DFT results

Ca1 Co2 Si2 (I4/mmm, No. 139)
functional: HSE06
remark: without LO-TO splitting
highest optical phonon frequency at Γ: 408 cm⁻¹

silver thiophosphate (P-43m, No. 215), biaxially strained by +1.5% in the (111) plane, cell otherwise fixed
functional: HSE06
remark: without LO-TO splitting
highest optical phonon frequency at Γ: 493 cm⁻¹

Se1 Te3 Ti1 Zr1 (P3m1, No. 156), at the lattice parameters of TiMoSeTe3
functional: r²SCAN+rVV10
remark: without LO-TO splitting
highest optical phonon frequency at Γ: 293 cm⁻¹

GaAl3P2As2 (Amm2)
functional: PBEsol
remark: without LO-TO splitting
highest optical phonon frequency at Γ: 418 cm⁻¹

Cu1 Ga1 Hg2 Se4 (I-4, No. 82), sheared by +2.25% between the [110] and [001] axes
functional: PBEsol
remark: without LO-TO splitting
highest optical phonon frequency at Γ: 239 cm⁻¹

ditantalum nitride (P63/mmc, No. 194), at the lattice parameters of Mo2N
functional: PBEsol
remark: without LO-TO splitting
highest optical phonon frequency at Γ: 726 cm⁻¹

tetraarsenic pentasulfide (P21, No. 4)
functional: rVV10
remark: without LO-TO splitting
highest optical phonon frequency at Γ: 359 cm⁻¹

Ir1 Mg1 Tl1 Zr1 (F-43m, No. 216)
functional: LDA
remark: without LO-TO splitting
highest optical phonon frequency at Γ: 283 cm⁻¹